| Formula | Space group | System | Functional | Result | expt. |
|---|---|---|---|---|---|
| K2CeHgF8 | P4/n | (001) facet | r²SCAN | surface energy 0.43 J/m² | - |
| ordered InTe0.75Se0.25 | P2/c | (111) facet | r2SCAN+rVV10 | work function 4.39 eV | - |
| La3InO6 | Ia-3 | - | r²SCAN | density 6.11 g/cm³; cohesive energy 6.26 eV/atom | - |
| Al5As3SeS2 | Pmc21 | Ge_As | the study of a defect (r2SCAN+rVV10, against HSE06's band edges, with one trapped carrier's self-interaction removed) | defect's formation energy in mid-gap, under the growth that favours it 0.80 eV | - |
| Ta3IrAl2 | P6/mmm | (30-31) surface | r²SCAN | surface energy 2.48 J/m² | - |
| hexagonal close-packed magnesium | - | - | r2SCAN+rVV10 | density 1.81 g/cm³; energy above competing phases -2 meV/atom; cohesive energy 1.82 eV/atom; states at Fermi level 0.36 per eV per atom | density = 1.74 g/cm³ (hex), cohesive energy = 146 kJ/mol (sublimation enthalpy) |
| indium arsenide (InAs) | P42/mnm | - | r²SCAN | magnetic moment 0.00 μB per atom | - |
| Sc2Hf4Ta2C7 | C2/m | - | r²SCAN | magnetic moment 0.00 μB per atom | - |
| Na3BO4 | P21/c | - | derived from HSE06, and from the study of self-trapping (r2SCAN, with the carrier's self-interaction removed), with any spin-orbit correction | calculated band gap, with any spin-orbit shift, less the depth of the self-trapped hole's level 1.94 eV | - |
| τ-MnAl | P4/mmm | - | r²SCAN | magnetic moment 0.00 μB per atom | - |
| Ba2SrAs2S6 | Cc | - | r2SCAN, without spin-orbit coupling, averaged at 300 K, over all directions | mean hole mass 4.31 mₑ | - |
| Ag3Al2C | P63/mmc | (0001) facet | r²SCAN | surface energy 0.80 J/m² | - |